Simulation summary

HSE06 run on CrFeMg₁₄O₁₆ in Pmmm, no. 47 finished: largest sphere-integrated Fe moment magnitude = 3.42 Bohr magnetons, largest sphere-integrated Cr moment magnitude = 3.14 Bohr magnetons
HSE06 run on CoGaAlO4 in P41 finished: largest sphere-integrated Co moment magnitude = 2.60 Bohr magnetons
HSE06 run on Cs3LiCo2Br8 in P-3m1 finished: largest sphere-integrated Co moment magnitude = 2.60 Bohr magnetons
HSE06 run on NiCr2TiO6 in R3 finished: largest sphere-integrated Cr moment magnitude = 2.49 Bohr magnetons, largest sphere-integrated Ni moment magnitude = 1.67 Bohr magnetons